Simulation summary

tetragonal Li2BeSnTe4 [I-4, No. 82] by DFT-PBEsol (remark: without LO-TO splitting) → maximum zone-center phonon frequency (no LO-TO splitting) 450 cm^-1